At the OFR2 level, K2TiRuF6 (Fm-3m) (remark: doubtful) shows a largest spin moment on one atom of 2.466 μB.
At the rSCAN level, SnMnNa2I6 (R3) shows a largest spin moment on one atom of 4.485 μB.
According to PBEsol+SOC, MnZnCl2 (C2/m) has a largest spin moment on one atom of 4.332 μB and a largest orbital moment on one atom, in size of 0.005 μB.
At the DFT-HSE06 level, ordered FrMnBr0.5Cl2.5 (Amm2) (+1.6% uniaxial strain along [100]) (remark: not the ground state) shows a largest spin moment on one atom of 4.619 μB.